Within r²SCAN+U, Cs4Fe5Ge7O24 (P-1) is found to have a net spin moment of 0.0 μ_B/atom.
Within r2SCAN, AgBiO2 (R-3m) is found to have a net spin moment of 0.0 μ_B/atom.
Within r²SCAN+rVV10, BaPtI (Pnma) is found to have a net spin moment of 0.0 μ_B/atom.
WC-type VN (P-6m2) was studied in r2SCAN, where its net spin moment equals 0.0 μ_B/atom.
Ti4Co7Ge4 (Fd-3m) was studied in r2SCAN, where its net spin moment equals 0.3 μ_B/atom.
YAl7N8 (Pmc2_1) was studied in r2SCAN, where its net spin moment equals 0.0 μ_B/atom.
SrSnNb4O12 (P-1) was studied in r2SCAN, where its net spin moment equals 0.0 μ_B/atom.
Within r²SCAN+rVV10, Ag2PbHgTe4 (R-3m) is found to have a net spin moment of 0.0 μ_B/atom.
Within r²SCAN+rVV10, LiYC3Te2 (P2_1/m) is found to have a net spin moment of 0.0 μ_B/atom.
Within r2SCAN, alpha-quartz GeO2 (P3121) is found to have a net spin moment of 0.0 μ_B/atom.
CsC8Te (P-1) was studied in r2SCAN, where its net spin moment equals 0.0 μ_B/atom.
Within r²SCAN+rVV10, orpiment (diarsenic trisulfide) is found to have a net spin moment of 0.0 μ_B/atom.